DFT results

- 4H-silicon carbide, substitutional Co on the C site, 4H polytype, Co displaced from the quasi-cubic C site into a vacancy-interstitial-like configuration, q = +1: PBEsol (remark: from a small supercell, whose images affect the defect strongly) d(Co–Si) for the 2 closest Si neighboring Co or its starting site 2.09 Å, Co–Si distance for the 3rd nearest Si atom among the neighbors of Co and of its initial site 2.09 Å, d(Co–C) for the nearest C atom among the neighbours of Co and of its original site 2.15 Å, cobalt–carbon separation (2nd–3rd closest C atoms neighbouring Co or its initial position) 2.18 Å, cobalt–silicon separation for the 4th closest Si in the combined coordination environment of Co and its unrelaxed site 3.13 Å